Computed values

When Fe2AlO4 spinel [Fd-3m] (+1.5% biaxial strain in the (111) plane) is calculated with PBEsol, the electronic density of states near the Fermi level (within about 0.4 eV) is 0.448 states/eV per atom, the spin polarization ratio near the Fermi energy is -69.51 %, the largest local spin magnetic moment μ_spin is 3.836 μ_B and the average in-plane stress (σxx + σyy)/2 (tensile > 0) is 4.515 GPa.

When InGa5As2N8 [P-42m] is calculated with PBE, the electronic density of states near the Fermi level (within about 0.4 eV) is 0.150 states/eV per atom.

We ran AM05 on monoclinic Nb6C5 [C2/m] and found that its electronic density of states near the Fermi level (within about 0.4 eV) is 0.340 states/eV per atom.

When Sr3NbHf2O9 [P4/mmm] (on the lattice of Sr3NbTi2O9) is calculated with PBEsol (remark: doubtful), the electronic density of states near the Fermi level (within about 0.4 eV) is 0.134 states/eV per atom.

We ran r²SCAN on Si2CGe [P3m1] (ε_biax = +3% in the (0001) plane) and found that its electronic density of states near the Fermi level (within about 0.4 eV) is 0.129 states/eV per atom.

When the Fe-Co-Ni compound Fe7Co4Ni3 [P4/mmm] (at a pressure of 16 GPa) is calculated with r2SCAN+rVV10, the electronic density of states near the Fermi level (within about 0.4 eV) is 0.776 states/eV per atom, the spin polarization ratio near the Fermi energy is -67.56 % and the largest local spin magnetic moment μ_spin is 2.960 μ_B.

We ran PBE+U on RuIr2VO8 [Cmm2] and found that its electronic density of states near the Fermi level (within about 0.4 eV) is 0.528 states/eV per atom, its spin polarization ratio near the Fermi energy is 14.06 % and its largest local spin magnetic moment μ_spin is 0.125 μ_B.

We ran revPBE on Au3Al2GaTe6 [Cm] and found that its electronic density of states near the Fermi level (within about 0.4 eV) is 0.315 states/eV per atom.

When Co2SSe [P-4m2] is calculated with PBEsol, the electronic density of states near the Fermi level (within about 0.4 eV) is 1.013 states/eV per atom.

When TiMo2N3 [P-6m2] is calculated with r²SCAN, the electronic density of states near the Fermi level (within about 0.4 eV) is 0.438 states/eV per atom and the energy difference ΔE with respect to the P-3m1 ordered configuration is 15.68 meV atom⁻¹.

We ran PBEsol on Na2Mn2PAs [P4mm] (AFM, alternating (110) planes) and found that its electronic density of states near the Fermi level (within about 0.4 eV) is 0.799 states/eV per atom, its largest local spin magnetic moment μ_spin is 2.322 μ_B and its E − EFM (FM-initialized reference) is 107.2 meV per Mn atom.

We ran PBEsol on Nb4MnC2S4 [P2/m] and found that its electronic density of states near the Fermi level (within about 0.4 eV) is 0.448 states/eV per atom, its spin polarization ratio near the Fermi energy is -12.19 % and its largest local spin magnetic moment μ_spin is 1.566 μ_B.

We ran PBEsol on Li2Fe3TeO8 [P63mc] (ε_biax = +4.5% in the (0001) plane) and found that its electronic density of states near the Fermi level (within about 0.4 eV) is 0.488 states/eV per atom, its spin polarization ratio near the Fermi energy is -46.97 % and its largest local spin magnetic moment μ_spin is 3.808 μ_B.

We ran r²SCAN on the hafnium titanium aluminum nitride HfTi4Al2N7 [R3m] and found that its electronic density of states near the Fermi level (within about 0.4 eV) is 0.298 states/eV per atom.

When the Nb-Pt-Al compound Nb3Pt2Al7 [Fmmm] is calculated with PBE, the electronic density of states near the Fermi level (within about 0.4 eV) is 0.706 states/eV per atom.

We ran PBE on the ruthenium titanium vanadium oxide RuTiV2O8 [Imm2] (keeping the HfTiV2O8 lattice) and found that its electronic density of states near the Fermi level (within about 0.4 eV) is 0.340 states/eV per atom.

When the tungsten molybdenum selenide W2MoSe9 [Cmmm] is calculated with WC, the electronic density of states near the Fermi level (within about 0.4 eV) is 0.777 states/eV per atom.

We ran optB88-vdW on the Au-Ag-Sn-Bi compound Au7Ag3Sn2Bi3 [P3m1] and found that its electronic density of states near the Fermi level (within about 0.4 eV) is 0.354 states/eV per atom.

When Si11C [Pm] (ε_biax = -1% in the (001) plane) is calculated with LDA, the electronic density of states near the Fermi level (within about 0.4 eV) is 0.066 states/eV per atom.

We ran BLYP on the lanthanum ruthenium boride La3Ru8B6 [Fmmm] and found that its electronic density of states near the Fermi level (within about 0.4 eV) is 0.672 states/eV per atom.

When the Pt-Ni-Cu compound Pt2NiCu9 [P4/mmm] (ε_biax = -3% in the (110) plane) is calculated with r²SCAN (remark: doubtful), the electronic density of states near the Fermi level (within about 0.4 eV) is 0.411 states/eV per atom.

We ran PBE on Ba2Si3Ge [C222] and found that its electronic density of states near the Fermi level (within about 0.4 eV) is 0.342 states/eV per atom.

We ran PBE+D3(BJ) on the zinc cadmium tin oxide Zn2Cd3Sn3O8 [P4mm] (at a pressure of 3 GPa) and found that its electronic density of states near the Fermi level (within about 0.4 eV) is 0.230 states/eV per atom.

When Si3C [P3m1] (ε_biax = +1.6% in the (0001) plane) is calculated with r²SCAN, the electronic density of states near the Fermi level (within about 0.4 eV) is 0.135 states/eV per atom, the E_strain is 5.804 meV atom⁻¹ and the average in-plane stress (σxx + σyy)/2 (tensile > 0) is 3.822 GPa.

We ran PBE on Zr10SiAsSb6 [P-31m] and found that its electronic density of states near the Fermi level (within about 0.4 eV) is 0.485 states/eV per atom.

When tin ditelluride (SnTe2) [Fd-3m] is calculated with PBE+D3, the electronic density of states near the Fermi level (within about 0.4 eV) is 0.553 states/eV per atom.

We ran PBEsol on Fe5Pt3Ni4 [Pm] and found that its electronic density of states near the Fermi level (within about 0.4 eV) is 0.997 states/eV per atom, its spin polarization ratio near the Fermi energy is -33.87 % and its largest local spin magnetic moment μ_spin is 2.813 μ_B.

We ran rev-vdW-DF2 on the molybdenum tin telluride Mo3SnTe8 [P-6m2] and found that its electronic density of states near the Fermi level (within about 0.4 eV) is 0.257 states/eV per atom.

We ran PBEsol on the Nb-Co-Cu compound Nb4Co7Cu [P2/m] (ε_[001] = +1.5%, uniaxial) and found that its electronic density of states near the Fermi level (within about 0.4 eV) is 1.462 states/eV per atom, its E_strain is 2.364 meV atom⁻¹ and its longitudinal stress in uniaxial tension (+) or compression (−) is 3.822 GPa.

When GeBiTe2 [C2/m] is calculated with PW91, the electronic density of states near the Fermi level (within about 0.4 eV) is 0.461 states/eV per atom.

We ran PBEsol on HfNb2TiO8 [Cmm2] (+3% biaxial strain in the (010) plane) (remark: doubtful: the average over energy may be far from the value at the Fermi level itself, and can even change the other way) and found that its electronic density of states near the Fermi level (within about 0.4 eV) is 0.483 states/eV per atom.

When the strontium hafnium ruthenium germanide SrHfRu2Ge2 [Pmn21] is calculated with AM05, the electronic density of states near the Fermi level (within about 0.4 eV) is 0.602 states/eV per atom.